Computed values

Q: What does rev-vdW-DF2 give for CH3CHOH* → CH3COH* + H* on Pt(111) (remark: not checked against measurements)?
A: The ΔEr (each adsorbed species calculated separately) is -0.41 eV.

Task: estimate the rev-vdW-DF2 result for AlClF2* → AlF2* + Cl* on the Al-terminated NiAl(100) surface (remark: this method puts whole depositions too far uphill).
Answer: ΔEr (each adsorbed species calculated separately) 0.01 eV

Task: estimate the ωB97M-V//r²SCAN+rVV10 result for the reaction O-H* + O-SiH2Me* → (O)2SiHMe* + H2 (later ligand exchange; following O-H* + SiH3Me → O-SiH2Me* + H2; the grafted Si is bonded to one O of the surface) on amorphous SiO2 with 4.1 OH per nm² (1.45 nm² cell) (remark: not checked against measurements; one patch of a glass that a learned potential made).
Answer: E_rxn to fully separated products -0.71 eV, ΔE_rxn (adsorbed products, before desorption) -0.78 eV and desorption energy of the gas-phase product 0.06 eV

Task: estimate the optB88-vdW//rev-vdW-DF2 result for the reaction AlH(N(CH3)2)2* → Al(N(CH3)2)2* + H* on Al/Ru-terminated RuAl(110) (remark: this method puts whole depositions too far uphill).
Answer: ΔEr (each adsorbed species calculated separately) 0.25 eV

Q: What does RPBE//rev-vdW-DF2 give for the reaction Ta(N(CH3)2)5(NH)* + H* → Ta(N(CH3)2)4(NH)* + HN(CH3)2* on N-terminated ε-TaN(10-11) (remark: this method puts whole depositions too far uphill)?
A: The ΔEr (each adsorbed species calculated separately) is -2.30 eV.

Q: What does RPBE//rev-vdW-DF2 give for the reaction Al(CH3)* + H* → Al* + CH4* on Al-terminated D023-ZrAl3(110) (remark: this method puts whole depositions too far uphill)?
A: The ΔEr (each adsorbed species calculated separately) is -0.13 eV.

Q: What does RPBE//rev-vdW-DF2 give for CH3NCH2* → CH3NCH* + H* on the Si-terminated Mo5Si3(110) surface (remark: not checked against measurements)?
A: The ΔEr (each adsorbed species calculated separately) is 0.13 eV.

Task: estimate the r²SCAN+rVV10 result for the reaction SnCl2(g) → SnCl2* (addition to dangling bonds; the Sn atom bridges the two sites) at the two atoms of one dimer (bare Ge and bare Ge) on otherwise H-covered Ge(001)-2×1 (2.56 nm² cell) (remark: not checked against measurements).
Answer: reaction energy relative to the separated reactants -1.29 eV

Task: estimate the rev-vdW-DF2 result for the surface reaction N(CH3)2* → CH3NCH2* + H* over η2-CuAl(001) (Al/Cu termination, b < c < a setting) (remark: not checked against measurements).
Answer: ΔEr (each adsorbed species calculated separately) 0.13 eV

Task: estimate the optB88-vdW//rev-vdW-DF2 result for OCCH2CO(ads) → CH2CO(ads) + CO(ads) on Ir(100) (remark: not checked against measurements).
Answer: ΔEr (each adsorbed species calculated separately) -1.11 eV

Q: What does optB88-vdW//rev-vdW-DF2 give for Si3H8* → SiH3SiHSiH3* + H*, Ni/Si-terminated NiSi(111), 1.3 iPr-amd nm⁻² precoverage (1.54 nm² cell, iPr-amd: N,N'-diisopropylacetamidinate) (remark: not checked against measurements; an adsorbed state may be short-lived; only a state on top of the layer, and a chemisorbed one may have been missed; it may split as it lands)?
A: The ΔEr (each adsorbed species calculated separately) is -1.10 eV.

Task: estimate the r²SCAN on r²SCAN+rVV10 geometries result for the reaction Si-O + H2 → Si-H + H-O of one molecule with one Si-O bond in vitreous Zn2SiO4 (single typical site, bond length 1.61 Å, target Si coordination: 4 O, leaving O coordination: 1 Si and 2 Zn, angles to the bond at O: 118°, 148°) (remark: the same calculation in r2SCAN+rVV10 missed its lab check on reaction energies; a learned potential made the glass; the search is unsure in glasses with a metal; reducing the cations instead may be far more favourable; the attacked bond doesn't fully break).
Answer: energy change on reaction, starting from the free gas and the gas-free glass (negative when favoured) 1.31 eV